Simulation summary

We ran MS-PBEl on lithium hexafluorostannate (001) [P4_2/mnm, tetragonal] (d_slab = 18.4 Å) and found that its ionization potential is 8.77 eV.
We ran r²SCAN+D3(BJ) on a sheet of Mo3S5Te (remark: doubtful) and found that its ionization potential is 5.42 eV.
When the (100) surface of AgPbSeF [P4/nmm] (4.1 Å film) is calculated with HSE06 hybrid DFT, the ionization potential is 5.23 eV.
We ran DFT (PBEsol) on Y2Sc2AlN5 (110) [C2/m, monoclinic] (d_slab = 12.1 Å) and found that its ionization potential is 3.01 eV.
When ordered Sn0.5Ge0.5O2 (001) [C2/m, monoclinic] (d_slab = 14.8 Å) is calculated with r2SCAN meta-GGA, the ionization potential is 8.63 eV.
We ran TM on BeHgS2 (100) [Pna2_1, orthorhombic] (d_slab = 16.0 Å) and found that its ionization potential is 6.03 eV.
When Li2Cu2TiS4 (001) [I-42m, tetragonal] (d_slab = 16.8 Å) is calculated with HISS, the ionization potential is 4.81 eV.
When Ba4N2HBr (11-20) [R-3m, rhombohedral] (d_slab = 10.0 Å) is calculated with TM, the ionization potential is 2.25 eV.
We ran DFT (PBEsol) on InGa3P3Sb (11-20) [P3m1, trigonal] (d_slab = 6.0 Å) and found that its ionization potential is 5.18 eV.
When HfGeSi2O8 (010) [Cmm2, orthorhombic] (d_slab = 9.5 Å) is calculated with DFT (PBEsol), the ionization potential is 6.84 eV.
When a two-dimensional crystal of WMoSeTe3 is calculated with TM (remark: doubtful), the ionization potential is 5.09 eV.
We ran rev-vdW-DF2 on the (010) surface of GaAl2N3 [Cc] (4.7 Å film) and found that its ionization potential is 5.39 eV.